Simulation summary

r2SCAN predicts that an O atom (bonded to 2 In and 1 Zn; 3.79 Å from the defect) at an O vacancy (charge +2; the missing O was bonded to 2 In and 1 Zn; nearest metals In at 2.6 Å, In at 2.6 Å, Zn at 2.9 Å, Ga at 3.1 Å and In at 3.5 Å) in amorphous multicomponent oxide with In, Ga and Zn cations in a mole ratio of 3:1:1 (remark: not checked against measurements; a learned potential made the glass; includes a lasting rearrangement of the glass; without the cell's charged background, about 0.2 eV higher per unit of positive charge; with the core hole its sign may differ) has an O 1s binding energy shift without final-state effects, relative to the O average in the defect-free film of -0.33 eV and an O 1s binding energy shift in the initial-state approximation, relative to the same atom without the defect of 0.04 eV. r2SCAN predicts that an O atom (bonded to 1 In, 2 Ga and 1 Zn; 3.92 Å from the defect) at an O vacancy holding one H (charge -1; as H on metal; the missing O was bonded to 2 In and 2 Zn; nearest metals In at 1.5 Å, In at 2.1 Å, Zn at 2.5 Å, Zn at 2.6 Å and Ga at 3.9 Å) in amorphous InGaZnO4 of low density (5.24 g/cm³) (remark: not checked against measurements; a learned potential made the glass; metals trap two of the electrons, and in HSE06 such forms are almost never as stable as charge +1; without the cell's charged background, about 0.2 eV higher per unit of positive charge; with the core hole its sign may differ) has an O 1s binding energy shift without final-state effects, relative to the O average in the defect-free film of 0.38 eV and an O 1s binding energy shift in the initial-state approximation, relative to the same atom without the defect of -0.39 eV. r2SCAN predicts that an O atom (bonded to 3 Ga; 2.56 Å from the defect) at interstitial H (charge +1; as a hydroxyl; nearest metals Ga at 2.5 Å, Ga at 2.5 Å, Ga at 2.7 Å, Ga at 3.3 Å and Ga at 3.5 Å) in In-Ga-O in the amorphous phase (In:Ga at. ratio 1:2) (remark: not checked against measurements; a learned potential made the glass; without the cell's charged background, about 0.2 eV higher per unit of positive charge; with the core hole its sign may differ) has an O 1s binding energy shift without final-state effects, relative to the O average in the defect-free film of 0.01 eV and an O 1s binding energy shift in the initial-state approximation, relative to the same atom without the defect of 0.15 eV. r2SCAN gives an O atom (bonded to 3 In and 1 Zn; 3.58 Å from the defect) at interstitial H (charge -1; as a hydroxyl; nearest metals In at 2.4 Å, In at 2.7 Å, In at 2.7 Å, In at 2.7 Å and In at 2.8 Å) in amorphous In-Zn oxide (In:Zn = 5:1) (remark: not checked against measurements; a learned potential made the glass; it may ionize in a larger cell; metals trap two of the electrons, and in HSE06 such forms are almost never as stable as charge +1; without the cell's charged background, about 0.2 eV higher per unit of positive charge; with the core hole its sign may differ) an O 1s binding energy shift without final-state effects, relative to the O average in the defect-free film of 0.20 eV and an O 1s binding energy shift in the initial-state approximation, relative to the same atom without the defect of 0.06 eV. r2SCAN gives an O atom (bonded to 2 In and 2 Zn; 2.58 Å from the defect) at an O vacancy holding two H (charge 0; as two H on metals; the missing O was bonded to 3 In; nearest metals In at 1.9 Å, In at 2.2 Å, In at 2.3 Å, Zn at 2.9 Å and Zn at 3.2 Å) in amorphous multicomponent oxide with In, Ga and Zn cations in a mole ratio of 4:2:3 (remark: not checked against measurements; a learned potential made the glass; with the core hole its sign may differ) an O 1s binding energy shift without final-state effects, relative to the O average in the defect-free film of 0.01 eV and an O 1s binding energy shift in the initial-state approximation, relative to the same atom without the defect of 0.09 eV. r2SCAN gives an O atom (bonded to 1 In and 3 Zn; to 1 In and 4 Zn without the defect; 3.22 Å from the defect) at an O vacancy holding one H (charge -1; as H on metal; the missing O was bonded to 1 In and 3 Zn; nearest metals Zn at 1.5 Å, Zn at 1.7 Å, Zn at 1.8 Å, Zn at 2.6 Å and Zn at 2.9 Å) in amorphous In-Zn oxide (In:Zn = 1:3) (remark: not checked against measurements; a learned potential made the glass; metals trap two of the electrons, and in HSE06 such forms are almost never as stable as charge +1; without the cell's charged background, about 0.2 eV higher per unit of positive charge; with the core hole its sign may differ) an O 1s binding energy shift without final-state effects, relative to the O average in the defect-free film of -0.09 eV and an O 1s binding energy shift in the initial-state approximation, relative to the same atom without the defect of 0.05 eV. r2SCAN predicts that an O atom (neighbours Zn at 1.90 Å (which has 3 O), Ga at 1.93 Å (4 O), Zn at 1.95 Å (4 O), Zn at 2.21 Å (4 O); 2.63 Å from the defect) at an O vacancy holding one H (charge +1; as H on metal; the missing O was bonded to 1 Ga and 3 Zn; nearest metals Ga at 1.7 Å, Zn at 2.1 Å, Zn at 2.4 Å, Zn at 2.8 Å and Zn at 3.3 Å) in amorphous multicomponent oxide with In, Ga and Zn cations in a mole ratio of 1:3:6 (remark: not checked against measurements; a learned potential made the glass; without the cell's charged background, about 0.2 eV higher per unit of positive charge; with the core hole its sign may differ) has an O 1s binding energy shift without final-state effects, relative to the O average in the defect-free film of 0.37 eV and an O 1s binding energy shift in the initial-state approximation, relative to the same atom without the defect of 0.54 eV. r2SCAN predicts that an O atom (bonded to 4 Zn; 3.12 Å from the defect) at an O vacancy (charge 0; the missing O was bonded to 3 In and 1 Zn; nearest metals Zn at 1.9 Å, In at 2.1 Å, In at 2.2 Å, In at 2.7 Å and Zn at 3.3 Å) in In-Zn-O in the amorphous phase (In:Zn at. ratio 1:1) (remark: not checked against measurements; a learned potential made the glass; the structure isn't a minimum in HSE06; it may ionize in a larger cell; with the core hole its sign may differ) has an O 1s binding energy shift without final-state effects, relative to the O average in the defect-free film of -0.09 eV and an O 1s binding energy shift in the initial-state approximation, relative to the same atom without the defect of 0.16 eV. r2SCAN predicts that an O atom (bonded to 4 In; 3.01 Å from the defect) at interstitial H (charge -1; as H on metal; nearest metals In at 1.8 Å, In at 2.0 Å, In at 3.1 Å, In at 3.4 Å and In at 3.4 Å) in amorphous form of In2O3 (remark: not checked against measurements; a learned potential made the glass; usually not the lowest form at this charge; includes a lasting rearrangement of the glass; without the cell's charged background, about 0.2 eV higher per unit of positive charge; with the core hole its sign may differ) has an O 1s binding energy shift without final-state effects, relative to the O average in the defect-free film of -0.23 eV and an O 1s binding energy shift in the initial-state approximation, relative to the same atom without the defect of -0.02 eV. PBEsol on HSE06 geometries predicts that the model's only O atom bonded to two Zn and one In in the amorphous In3GaZn2O8 in a stack of amorphous Al2O3 on amorphous In3GaZn2O8 (remark: atoms' shifts narrowly missed their lab check; one small model of the interface) has an oxygen 1s core-level binding-energy shift (initial state) from the average over the amorphous In3GaZn2O8 interior of -0.53 eV. r2SCAN gives an O atom (bonded to 3 In and 1 Zn; 2.96 Å from the defect) at interstitial H (charge -1; as a hydroxyl; nearest metals Zn at 2.4 Å, In at 2.5 Å, In at 2.6 Å, In at 2.9 Å and In at 3.1 Å) in amorphous multicomponent oxide with In, Ga and Zn cations in a mole ratio of 5:1:3 (remark: not checked against measurements; a learned potential made the glass; it may ionize in a larger cell; metals trap two of the electrons, and in HSE06 such forms are almost never as stable as charge +1; includes a lasting rearrangement of the glass; without the cell's charged background, about 0.2 eV higher per unit of positive charge; with the core hole its sign may differ) an O 1s binding energy shift without final-state effects, relative to the O average in the defect-free film of 0.11 eV and an O 1s binding energy shift in the initial-state approximation, relative to the same atom without the defect of 0.01 eV. r2SCAN gives an O atom (bonded to 3 In; 3.34 Å from the defect) at interstitial H (charge -1; as a hydroxyl; nearest metals Zn at 2.4 Å, In at 2.5 Å, In at 2.5 Å, In at 2.6 Å and In at 2.9 Å) in amorphous In-Ga-Zn oxide (In:Ga:Zn = 2:3:1) (remark: not checked against measurements; a learned potential made the glass; metals trap two of the electrons, and in HSE06 such forms are almost never as stable as charge +1; includes a lasting rearrangement of the glass; without the cell's charged background, about 0.2 eV higher per unit of positive charge; with the core hole its sign may differ) an O 1s binding energy shift without final-state effects, relative to the O average in the defect-free film of -0.67 eV and an O 1s binding energy shift in the initial-state approximation, relative to the same atom without the defect of 0.07 eV. r2SCAN predicts that an O atom (bonded to 3 Ga; 3.42 Å from the defect) (the higher in shift of 2 such) at an O vacancy holding one H (charge +1; as H on metal; the missing O was bonded to 2 Ga and 1 Zn; nearest metals Ga at 1.9 Å, Ga at 2.0 Å, Ga at 3.2 Å, Ga at 3.3 Å and Zn at 3.5 Å) in Ga-Zn-O in the amorphous phase (Ga:Zn at. ratio 5:1) (remark: not checked against measurements; a learned potential made the glass; without the cell's charged background, about 0.2 eV higher per unit of positive charge; with the core hole its sign may differ) has an O 1s binding energy shift without final-state effects, relative to the O average in the defect-free film of 0.04 eV and an O 1s binding energy shift in the initial-state approximation, relative to the same atom without the defect of -0.29 eV. r2SCAN predicts that an O atom (bonded to 3 In and 1 Ga; 3.55 Å from the defect) at interstitial H (charge -1; as H on metal; nearest metals In at 1.8 Å, In at 2.3 Å, Zn at 2.4 Å, Zn at 3.0 Å and Zn at 3.1 Å) in amorphous multicomponent oxide with In, Ga and Zn cations in a mole ratio of 2:1:1 (remark: not checked against measurements; a learned potential made the glass; usually not the lowest form at this charge; without the cell's charged background, about 0.2 eV higher per unit of positive charge; with the core hole its sign may differ) has an O 1s binding energy shift without final-state effects, relative to the O average in the defect-free film of 0.70 eV and an O 1s binding energy shift in the initial-state approximation, relative to the same atom without the defect of 0.08 eV. r2SCAN predicts that an O atom (bonded to 2 In and 1 Ga; 2.03 Å from the defect) at interstitial H (charge +1; as a hydroxyl; nearest metals In at 2.7 Å, In at 2.7 Å, In at 2.9 Å, Ga at 2.9 Å and In at 3.0 Å) in In-Ga-O in the amorphous phase (In:Ga at. ratio 1:1) (remark: not checked against measurements; a learned potential made the glass; without the cell's charged background, about 0.2 eV higher per unit of positive charge; with the core hole its sign may differ) has an O 1s binding energy shift without final-state effects, relative to the O average in the defect-free film of -0.24 eV and an O 1s binding energy shift in the initial-state approximation, relative to the same atom without the defect of 0.20 eV. r2SCAN predicts that an O atom (of a hydroxyl; neighbours In at 2.19 Å (which has 6 O), In at 2.19 Å (7 O), In at 2.40 Å (6 O); H at 0.971 Å; 0.97 Å from the defect) at interstitial H (charge -1; as a hydroxyl; nearest metals Ga at 2.4 Å, In at 2.4 Å, Zn at 2.6 Å, In at 2.8 Å and In at 3.1 Å) in amorphous multicomponent oxide with In, Ga and Zn cations in a mole ratio of 10:1:1 (remark: not checked against measurements; a learned potential made the glass; metals trap two of the electrons, and in HSE06 such forms are almost never as stable as charge +1; includes a lasting rearrangement of the glass; without the cell's charged background, about 0.2 eV higher per unit of positive charge; with the core hole its sign may differ) has an O 1s binding energy shift without final-state effects, relative to the O average in the defect-free film of 0.49 eV and an O 1s binding energy shift in the initial-state approximation, relative to the same atom without the defect of 0.62 eV.